First-principles data

- clean (100) surface of tungsten, one impact of a neutral 25 eV He atom, incident along the normal, on a line that passes 1.87 Å from W at the top and 0.60 Å from W 1.5 Å below the top, slab at 0 K: r2SCAN molecular dynamics (remark: not checked against measurements; one trajectory, not a mean) kinetic energy retained by the reflected helium 23.05 eV, fraction of incident energy retained by the reflected He 92.2 %, outgoing angle of the reflected helium atom with respect to the surface normal 14 degrees, total scattering angle of reflected He with respect to the incident beam direction 166 degrees